Computed values

nitratine (nitrate of soda) [R$\bar{3}$c, No. 167] was studied in HSE06, where its formation energy equals -0.93 eV per atom. Experiment gives it a formation enthalpy of -467.85 kJ/mol, or -0.96979 eV/atom (298 K).